First-principles data

Calculations on orthorhombic SiTaTc2 in Cmcm with r²SCAN yield a formation energy of -0.5 eV/atom.
Calculations on tetragonal N2OU2Yb in I4/mmm with PBEsol yield a mean linear thermal expansion at 300 K in the full quasi-harmonic approximation by PBEsol of 7.1 10⁻⁶/K and a share of the other modes' expansion at 300 K that stiffening modes cancel, by PBEsol of 4 %.
Calculations on tetragonal Li2O4Re in I41md with r²SCAN yield a volume of 9 Å³/atom.
With r2SCAN+rVV10, we obtain for orthorhombic CrFO in Pmmn a density of 4.51 g/cm³ and a cohesive energy of 5.22 eV/atom.
Calculations on TlSr2TaO6 in I4/m with r2SCANh yield a calculated least direct gap of 3.78 eV, a density of 7.85 g/cm³ and an energy above competing phases of 19 meV/atom.
Calculations on tetragonal neptunium(IV) fluoride (NpF4) in I422 with HSE06 yield a formation energy of -4.0 eV/atom.
Calculations on rhombohedral LaO2Tl in R-3m with r2SCAN+rVV10 yield a volume of 19 Å³/atom.
With r2SCAN+rVV10, we obtain for rhombohedral CuI6KTi in R3 a formation energy of -0.8 eV/atom.